Computed values

Crystal; Symmetry; System; Theory; Calculated Eg [eV]
ordered Rb0.2Na0.8I; C2/m, #12; -; N12; 3.44
(10-10)-oriented BaCu2Al surface; P6_3/mmc, #194; film thickness 11.1 Å; HSEsol; 0.00